Calculated properties

PBEsol on r2SCAN geometries gives one impact of a neutral 50 eV Ar atom on half-monolayer O on Mo(110), (2×1) structure with O in threefold-coordinated hollow sites (incident along the normal, on a line that passes 0.72 Å from O 1.1 Å above the top and 0.97 Å from Mo 0.1 Å below the top, slab at 0 K) (remark: not checked against measurements; one trajectory, not a mean) a permanent energy change of the relaxed substrate and any sputtered or scattered species at rest, referenced to the unbombarded substrate and free projectile of 0.50 eV.
r2SCAN+rVV10 on r2SCAN geometries predicts that one impact of a neutral 75 eV Ar atom on uncovered W(110) substrate (incident along the normal, aimed at a point 0.1 Å from the middle of the widest gap between the top atoms, on a line that passes 1.57 Å from W at the top and 1.73 Å from W at the top, slab at 0 K) (remark: not checked against measurements; an atom ended towards the impact's periodic image; a longer run might end differently; one trajectory, not a mean) has a permanent energy change of the relaxed substrate and any sputtered or scattered species at rest, referenced to the unbombarded substrate and free projectile of 3.66 eV.
r2SCAN gives one impact of a neutral 25 eV Ar atom on Si(111) bearing one H on each top Si atom, 5.2 per nm² of these then exchanged for F (incident along the normal, on a line that passes 1.28 Å from F 1.6 Å above the top and 1.25 Å from Si 0.1 Å below the top, slab at 0 K) (remark: not checked against measurements; an atom ended towards the impact's periodic image; one trajectory, not a mean) a lasting energy change of the relaxed slab holding the Ar and whatever left it, at rest, relative to the untouched slab and the free projectile of 8.90 eV.
RPBE on r2SCAN geometries predicts that one impact of a neutral 35 eV Ar atom on Si0.5Ge0.5(100)-(2×1), with one Cl on each dimer atom (incident along the normal, aimed at a point 0.1 Å from the highest Si atom, on a line that passes 0.64 Å from Cl 1.9 Å above the top and 0.10 Å from Si at the top, slab at 0 K) (remark: not checked against measurements; the slab is thin for this impact; one trajectory, not a mean) has a permanent energy change of the relaxed substrate and any sputtered or scattered species at rest, referenced to the unbombarded substrate and free projectile of 5.02 eV.
r2SCAN+rVV10 on r2SCAN geometries predicts that one impact of a neutral 25 eV Ar atom on α-quartz SiO2(0001) with 9.7 geminal silanols per nm², after adding 2.8 HCl per nm² (incident along the normal, aimed at a point 0.1 Å from the highest Si atom, on a line that passes 1.83 Å from H 1.2 Å above the top and 1.46 Å from H 0.7 Å above the top, slab at 0 K) (remark: not checked against measurements; a longer run might end differently; one trajectory, not a mean) has a permanent energy change of the relaxed substrate and any sputtered or scattered species at rest, referenced to the unbombarded substrate and free projectile of 3.85 eV.